DFT results

compound; space group; method; conduction-band effective mass [m_e]
Na₃ScAl₂Se₆; C2/m; r²SCAN; 0.86
Cs2ZnBr4; Pnma; r²SCAN+rVV10; 0.38
LiCu₃HfSe₄; P4̄3m; r²SCAN; 0.61
Na₂NpCl₅; Cmcm; r²SCAN+rVV10; 19.00
Ca3PuO6; R-3; r²SCAN; 44.00
La2NiGaO6; C2/m; r²SCAN+U; 1.70
KBaMoF₆; P3̄1c; r²SCAN+U; 0.65
K₂MgPuSe₄; P2/m; r²SCAN+rVV10; 11.00
LiMgBrCl₂; P2₁/m; r²SCAN+rVV10; 0.39
Ag₂B₂Se₃S; C2; r²SCAN; 0.33
CsTlF3; Fm-3m; r²SCAN; 0.72
SrRhF5; C2/c; r²SCAN; 1.70
C₁₅H₁₈N₂O₃; P1̄; r²SCAN+rVV10; 10.00
Ca₃Co(SeO₃)₄; I4₁/a; r²SCAN+U; 14.00
ZrSnCl6; P-31c; r²SCAN+rVV10; 15.00
Sr₂GaGeN; P2₁/m; r²SCAN; 0.56